r²SCAN+rVV10 gives m-ZrO2 in P21/c co-substituted on the anion sublattice by N (1.56%) and H (1.56%) (stress-free, Zr32O62NH cell) an ECN(Zr) of 6.7, a mean bond length of zirconium atoms of 2.142 Å, an ECN(O) of 3.4, a mean bond length of oxygen atoms of 2.143 Å, an ECN(H) of 2.9 and a mean bond length of hydrogen atoms of 2.150 Å.